First-principles data

formula & symmetry & functional & remark & formation energy [eV per atom] & observed \\
\hline
half-Heusler ErPtBi & - & r2SCAN & - & -1.15 & - \\
Y2Cu2Zn & Immm, No. 71 & PBEsol & - & -0.28 & - \\
Li2NaNbSe4 & I-42m, No. 121 & PBEsol & - & -0.93 & - \\
In4GaBP6 & C222 & HSE06 & doubtful: it includes the strain energy of another functional's geometry & -0.22 & - \\
BaBeSi & Pnma, No. 62 & PET-OMAD-S (machine-learned potential) & - & -0.22 & - \\
zinc telluride & P63mc, No. 186 & HSE06 & doubtful: it includes the strain energy of another functional's geometry & -0.62 & ZnTe (F-43m): formation enthalpy -28.1 kcal/mol (298 K) \\
ordered In0.2Ga0.8Sb0.6As0.4 & R3m, No. 160 & MS2 & doubtful: it includes the strain energy of another functional's geometry & -0.13 & - \\
Cs2Pb2O3 & I213, No. 199 & r2SCAN+rVV10 & - & -1.44 & - \\